With r2SCAN+rVV10, we obtain for a free-standing Hf0.5Zr0.5O2 slab (parent phase: antipolar orthorhombic Pbca, orientation: (100), cation layers: 6) (Miller indices referred to a 10.0 × 5.2 × 5.1 Å cell, alternating Hf and Zr planes, 1 HCl adsorbed per 27 Å² cell on each surface) (remark: not checked against measurements; sensitive to the arrangement of H) a magnitude of the vacuum potential step across the slab of 0.00 eV.
With r2SCAN+rVV10, we obtain for a free-standing (100) film of 6 cation layers cut from non-polar orthorhombic (Pbcn) ZrO2 (indexed on a 5.0 × 5.6 × 5.2 Å cell, bare) (remark: not checked against measurements; the Pbcn crystal isn't quite a minimum; it may have no barrier to the lower form; only metastable) a magnitude of the vacuum potential step across the slab of 0.00 eV.
Calculations on a freestanding HfO2 membrane with (001) faces and 6 cation layers, derived from the tetragonal P42/nmc polymorph (orientation given for a 3.6 × 3.6 × 5.2 Å bulk cell, each surface carrying 2 adsorbed H2O per 25 Å²) with HSE06 on r2SCAN+rVV10 geometries (remark: not checked against measurements; the film left that phase as it relaxed, and what it became depends on the search; sensitive to the arrangement of H) yield a magnitude of the vacuum potential step across the slab of 0.00 eV.
With PBEsol on r2SCAN+rVV10 geometries, we obtain for a freestanding 5-cation-layer (001) slab cleaved from bulk C2/m β-Ga2O3 (Miller indices referred to a 12.2 × 3.0 × 5.8 Å cell, clean surface) (remark: not checked against measurements) a magnitude of the vacuum potential step across the slab of 1.18 eV.